{"formula": "trigonal CdGa2HfO6", "sg": "P-3m1, No. 164", "xc": "HSE06", "calculated Eg (direct) [eV]": 2.765}
{"formula": "tetragonal Cs2ZnSnTe4", "sg": "I-42m, No. 121", "xc": "PBEsol", "calculated Eg (direct) [eV]": 1.227}
{"formula": "Ca2Ni3O8", "sg": "C2/m", "xc": "BEEF-vdW", "calculated Eg (direct) [eV]": 0.834}
{"formula": "2H-tungsten ditelluride", "xc": "HSE06", "calculated Eg (direct) [eV]": 1.352}
{"formula": "orthorhombic lithium superoxide (LiO2)", "sg": "Pbca, No. 61", "xc": "HSE06", "calculated Eg (direct) [eV]": 2.051}
{"formula": "monoclinic ScSeS", "sg": "C2/m, No. 12", "case": "(001) surface, 15.1 Å slab", "xc": "HSE06", "calculated Eg (direct) [eV]": 2.046}
{"formula": "Ba2Cu2O3", "case": "(100) film, about 13 Å thick (on the ordered crystal's own axes), with Ca for the outermost Ba", "xc": "HSE06", "calculated Eg (direct) [eV]": 3.067}
{"formula": "tetragonal Hg2ZnSTe2", "sg": "I-4m2, No. 119", "xc": "HSEsol", "calculated Eg (direct) [eV]": 0.428, "hole effective mass (harmonic mean over directions) [m_e]": 0.102}
{"formula": "YScIn2N4", "sg": "P21/m", "case": "(010) surface, 5.0 Å film", "xc": "HISS", "calculated Eg (direct) [eV]": 2.110}
{"formula": "rhombohedral Pb2Sn2S3Se", "sg": "R-3m, No. 166", "xc": "LAK", "calculated Eg (direct) [eV]": 0.391}
{"formula": "rhombohedral BaPb2C2O6F2", "sg": "R-3m, No. 166", "case": "sheet, 1L nanosheet", "xc": "PBEsol", "calculated Eg (direct) [eV]": 3.891}
{"formula": "orthorhombic RbK2I3", "sg": "Immm, No. 71", "case": "(010) surface, 10.7 Å slab", "xc": "HSE06", "calculated Eg (direct) [eV]": 4.868}